With mBJ, we obtain for N1 O1 Sb1 [#9] a direction-averaged hole mass mh (harmonic mean) of 3.594 m_0.